First-principles data

With LDA, we obtain for TiNb2PtCu6 [No. 99] a ΔEf of -0.08 eV per atom.

Calculations on NaAlS2 [No. 164] with LDA yield a ΔEf of -1.33 eV per atom.

With PBEsol, we obtain for Zr5Sb [No. 65] a DOS within ~0.2 eV of EF of 1.120 states/eV per atom.

Calculations on Ti4ZrS10 [No. 164] with optPBE-vdW yield a ΔEf of -1.51 eV per atom.

With PBEsol, we obtain for ThTlCuSe3 [No. 63] an optical transition energy (median) of 4.144 eV.

With rVV10, we obtain for VSn2S4Se2 [Cm] (spins alternating (010) planes) a mean atomic volume of 23.6 Å^3/atom.

With SevenNet-l3i5 (machine-learned potential), we obtain for In6AlP3As4 [No. 160] a mean atomic volume of 22.0 Å^3/atom.

Calculations on NbPdNi2Si4 [No. 6] with PBEsol yield a mean distance d_avg of the 14 nearest atoms from the Nb site of 2.810 Å.